transition-state theory on HSE06-D3(BJ)//r2SCAN+rVV10 predicts that the reaction O-[C3H9Si]* + Cu(hfac)2 → O-Cu(hfac)* + [C3H9Si]hfac (Cu(hfac)2 = bis(hexafluoroacetylacetonato)copper) at a full inhibitor layer of (dimethylamino)trimethylsilane (bound by SiMe3(NMe2) + H* → SiC3H9* + C2H7N; 0.7 per nm²) on methylated amorphous SiO2 with 2.8 Si-CH3/nm² and 1.4 OH/nm² (model of SiOCH) (supercell area 1.45 nm², p_gas = 10 Pa) (remark: not checked against measurements; an unconfirmed saddle; crowded by its periodic images; one patch of a glass that a learned potential made; the slab may have a lower form; with estimated vibrations) has a log10 of the rate constant of the reaction from the adsorbed state in s⁻¹ (250 °C) of -8.1.

rev-vdW-DF2//r2SCAN+rVV10 predicts that dimethylbis(methylcyclopentadienyl)hafnium adsorbed on TiN(111) covered by a complete O layer continuing the N sublattice, with H on one third of the O atoms (slab cell with a surface area of 1.62 nm²) (remark: not checked against measurements) has a molecular adsorption energy (negative if bound) of -0.92 eV.

transition-state theory on optB88-vdW//r2SCAN+rVV10 gives Mo(CO)6 adsorbed on monoclinic HfO2(-111) chlorinated to 2.3 Cl/nm² at terminal sites and 6.9 Cl/nm² at bridging sites (supercell area 1.31 nm², p_gas = 10 Pa) (remark: not checked against measurements; includes the strain of a crowded layer) a log10 of the equilibrium fractional coverage by the intact molecule, ignoring reactions (250 °C) of -8.1.

transition-state theory on optB88-vdW//r2SCAN+rVV10 gives HfCl4 adsorbed on a full inhibitor layer of butylsilane (bound by SiH3(nBu) → SiC4H11* + ½ H2; 4.7 per nm²) on clean tungsten (110) surface (slab cell with a surface area of 1.48 nm²) (remark: not checked against measurements; with estimated vibrations) a log10 of the rate constant of molecular desorption in s⁻¹ (150 °C) of 12.0 and a log10 of the rate constant of molecular desorption in s⁻¹ (250 °C) of 12.9.